Computed values

According to WC, monoclinic Ti4CO (space group P2/m) has a DOS within ~0.2 eV of EF of 0.971 states/eV per atom.

At the PET-OMat-S (machine-learned potential) level, monoclinic Sn2CdTe2Se (space group C2) shows a volume of 30.0 A^3/atom.

At the HSE06 level, Y3Au2 (space group Cmmm) (on the lattice of Y3Cu2) shows a calculated bandgap energy of 0.00 eV.

According to PBEsol, monoclinic AlGa4P2Sb3 (space group Cm) has a formation energy per atom of -0.22 eV atom⁻¹.

At the PBEsol level, BaAgBi (space group P63/mmc) shows a formation energy per atom of -0.68 eV atom⁻¹.

At the PBEsol level, tetragonal ordered Cd0.4Zn0.6Te (space group I-4m2) (remark: doubtful) shows a one-third of the trace of the high-frequency dielectric tensor of 9.112, a lattice thermal conductivity at 300 K, averaged over x, y and z of 5.604 W m-1 K-1, a lattice contribution to the thermal conductivity normal to the c axis at 300 K of 6.314 W m-1 K-1, a mean κ_lat of the monoisotopic crystal at T = 300 K of 5.720 W m-1 K-1 and a static refractive index n(0) averaged over directions of 3.019.

According to r2SCAN+D4, monoclinic Sr3PN (space group Cm) has an average electron effective mass of 0.28 m_e.

At the PBEsol level, CsGeO6I (space group P312) shows a total (electronic + ionic) dielectric constant of 7.8.

At the PBEsol level, monoclinic Nb2ScYO8 (space group P2) (remark: doubtful: the cell and its end members may not have kept one structure) shows an enthalpy of mixing ΔH_mix from the P2/c end members ScNbO4 and YNbO4 of 25.52 meV per atom.

According to r²SCAN, In4SiO8 (space group C2/m) (remark: doubtful: two programs disagree under PBEsol) has a mh* (harmonic average over directions) of 7.035 m_e.

According to HSE06, monoclinic GaIn3P3As (space group Cm) (-2.4% biaxial strain in the (001) plane) has a cell parameter a of 13.36 Å, a b of 4.029 Å, a c-axis length of 7.285 Å, a calculated density of 4.985 g cm⁻³, a mean nearest-neighbor separation of 2.457 Å and a smallest first-neighbour distance of indium of 2.510 Å.

At the HSE06 level, rhombohedral Al3Ga2In2As7 (space group R3m) shows a calculated bandgap energy of 0.99 eV.